| Formula | Space group | Case | Functional | Remark | Result |
|---|---|---|---|---|---|
| monoclinic GaCo₄Y₄(010) slab | C2/m, monoclinic | thickness t = 6.0 Å | GGA-PBEsol | - | mean distance to the closest neighbouring atom 2.471 Å; height difference between the highest and lowest nuclei in the film 4.247 Å; shortest interatomic distance 2.222 Å |
| monoclinic AgBS₂(001) slab | C2/c, monoclinic | thickness t = 4.6 Å | r²SCAN | - | mean distance to the closest neighbouring atom 1.925 Å; height difference between the highest and lowest nuclei in the film 3.744 Å; shortest interatomic distance 1.730 Å |
| LaSc2Ga4 | Immm | (001) surface, 8.8 Å film | r²SCAN | - | mean distance to the closest neighbouring atom 2.723 Å; height difference between the highest and lowest nuclei in the film 6.324 Å; shortest interatomic distance 2.551 Å |
| hexagonal NiPdCo₄(112̄0) slab | P6̄m2, hexagonal | thickness t = 7.6 Å | GGA-PBEsol | - | mean distance to the closest neighbouring atom 2.382 Å; height difference between the highest and lowest nuclei in the film 6.965 Å; shortest interatomic distance 2.338 Å |
| Sr | Im-3m | (111) surface, 8.1 Å film | r²SCAN | - | mean distance to the closest neighbouring atom 4.047 Å; height difference between the highest and lowest nuclei in the film 6.730 Å; shortest interatomic distance 3.910 Å |
| tetragonal Co₂MoTi₃(101) slab | P4/mmm, tetragonal | thickness t = 11.4 Å | r²SCAN | - | mean distance to the closest neighbouring atom 2.495 Å; height difference between the highest and lowest nuclei in the film 10.23 Å; shortest interatomic distance 2.346 Å |
| Y2PbTe4 | C2/m | (001) surface, 20.4 Å film | GGA-PBEsol | - | mean distance to the closest neighbouring atom 3.021 Å; height difference between the highest and lowest nuclei in the film 19.09 Å; shortest interatomic distance 2.952 Å |
| rhombohedral ordered In₀.₆Ga₀.₄P₀.₂Sb₀.₈(112̄0) slab | R3m, rhombohedral | thickness t = 8.8 Å | r²SCAN | - | mean distance to the closest neighbouring atom 2.641 Å; height difference between the highest and lowest nuclei in the film 7.744 Å; shortest interatomic distance 2.380 Å |
| Ca2FeO3Br | P4/nmm | sheet, 1 layer | r2SCAN+D3(BJ) | not the ground state | mean distance to the closest neighbouring atom 2.188 Å; vertical distance between the top and bottom atoms 12.02 Å; unit cell dimension a 3.820 Å |
| tetragonal MnCrVTi(110) slab | P4mm, tetragonal | thickness t = 6.1 Å | r²SCAN | doubtful | mean distance to the closest neighbouring atom 2.513 Å |
| rhombohedral FeCr₃(0001) slab | R3̄m, rhombohedral | thickness t = 6.4 Å | GGA-PBEsol | - | mean distance to the closest neighbouring atom 2.279 Å; height difference between the highest and lowest nuclei in the film 5.477 Å; shortest interatomic distance 2.172 Å |
| tetragonal ZrNi₂Ge₂(100) slab | I4/mmm, tetragonal | thickness t = 7.6 Å | r²SCAN | - | mean distance to the closest neighbouring atom 2.396 Å; height difference between the highest and lowest nuclei in the film 6.330 Å; shortest interatomic distance 2.277 Å |